First-principles data

Calculations on Tl<sub>2</sub>ZnI<sub>4</sub> (space group P2<sub>1</sub>, No. 4) with r²SCAN+rVV10 and r²SCAN (remark: signs depend on the cell's orientation) yield a piezoelectric stress constant (e<sub>14</sub>) of 0.02 C/m², a piezoelectric stress constant (e<sub>16</sub>) of 0.03 C/m², a piezoelectric stress constant (e<sub>21</sub>) of -0.05 C/m², a piezoelectric stress constant (e<sub>22</sub>) of -0.31 C/m², a piezoelectric stress constant (e<sub>23</sub>) of -0.02 C/m² and a piezoelectric stress constant (e<sub>25</sub>) of 0.02 C/m².
Calculations on BaZn<sub>2</sub>As<sub>2</sub> (space group Fddd, No. 70) (temperature: 300 K) with r²SCAN+rVV10 yield a median mean free path of heat carriers of 14 nm, a median heat-carrier speed of 1.9 km/s and a median phonon scattering time for heat-carrying modes of 6.6 ps.